Calculated properties

We ran DFT (r2SCAN) on Gd2Ru2Al [C2/c, #15] (remark: the magnetic order is undecided) and found that its largest atomic moment is 7.08 μB, its magnetisation is 1.61 T, its size of the spin polarisation at Fermi level is 20 % and its lead of parallel spins over the best other order is 1 meV per magnetic atom. We ran r2SCAN+rVV10 on BaAuAs [P63/mmc] and found that its calculated band gap is 0.00 eV. When Ba4Al2Hf2O11 [P63/mmc, #194] (compare: mixture) is calculated with RPBE against the same mixture, the energy in RPBE above the mixture of its competing phases is 67 meV per atom. When NdIr4B4 [P42/n, #86] is calculated with DFT (r2SCAN) (remark: 4f moments left out), the magnetic moment is 0.00 μB per atom. We ran DFT (r2SCAN) on V3GaN [Cmcm, #63] and found that its density is 6.64 g/cm³, its energy above competing phases is 4 meV/atom, its cohesive energy is 5.10 eV/atom and its states at Fermi level is 0.49 per eV per atom. When Cs2Cu7Se6 [R32, #155] is calculated with DFT (r2SCAN), the density is 5.98 g/cm³, the energy above competing phases is 16 meV/atom, the cohesive energy is 3.42 eV/atom and the states at Fermi level is 0.25 per eV per atom. When PaCBr [P4/nmm, #129] is calculated with r2SCAN+D4, the density is 8.46 g/cm³ and the energy above competing phases is -131 meV/atom. We ran hybrid DFT (HSE06) on Cu3PS4 [P-43m] and found that its calculated band gap is 0.82 eV. We ran DFT (r2SCAN) on HfZrGe2 [Amm2, #38] and found that its volume is 18.4 Å³ per atom. We ran r2SCAN+rVV10 on Th5N6H2 [R-3m, #166] and found that its volume is 16.0 Å³ per atom. When GaAs: GaAs with 2 N and 1 H added, and 2 As and 1 Ga removed, in charge state −2, structure 252f67 is calculated with PBEsol, the energy from the start is 0.48 eV. We ran hybrid DFT (HSE06) on AgPb7I16 [C2/m] and found that its calculated band gap is 0.44 eV.